crystal & symmetry & system & method & remark & result & experiment \\
\hline
IrPt4Ag3 & No. 156 & +1.5% biaxial strain in the (0001) plane & DFT (PBEsol) & - & lattice strain Δd/d_0 of the (0001) planes -1.410 % & - \\
Ta2FeCu & No. 123 & on the lattice of Hf2FeCu & PBEsol+SOC & - & DOS within ~0.2 eV of E_F 0.804 states/eV per atom; maximum local spin moment 1.378 μ_B; magnitude of the largest atomic orbital magnetic moment 0.066 μ_B & - \\
Cs4BeAs2 & No. 166 & - & WC & doubtful: it includes the strain energy of another functional's geometry & formation energy -0.4 eV per atom & - \\
FeCo2PtN & P4/mmm & -1% biaxial strain in the (001) plane & DFT-LDA & - & magnetic moment 1.1 μB per atom & - \\
TiIrCuIn & No. 216 & +0.8% biaxial strain in the (111) plane & PBEsol+DMFT & - & largest screened d-shell local moment in the paramagnetic phase 0.187 μ_B; max. d-shell μ_inst 1.579 μ_B; quasiparticle mass enhancement 1.117 & - \\
Sr2Ni3O8 & No. 12 & - & hybrid DFT (HSE06) & - & average Sr-site bond length (6 nearest neighbors) 2.463 Å & - \\
GaAl2C & P63/mmc & - & DFT (r2SCAN) & - & bulk modulus B_0 116 GPa & - \\
SiO2 & No. 14 & - & DFT-LDA & - & CBM effective mass 0.51 m0 & SiO2 (amorphous): electron mass 0.5 m_e (film, tunnelling effective mass, thermally grown thin oxide, Fowler-Nordheim tunnelling) \\